r²SCAN run on an O vacancy with added N near the interface of amorphous La2O3 on amorphous SiO2, 1.8 Å into the amorphous La2O3 from interface 1 (remark: one site in one model; a metastable level in HSE06; the passivant doesn't stay bonded at the defect; includes a wider rearrangement of the stack; an unsure charge correction; its depth differs with its charge; the same calculation in HSE06 missed its lab check) finished: +4/+3 trap level above the valence band edge of amorphous La2O3 = 1.65 eV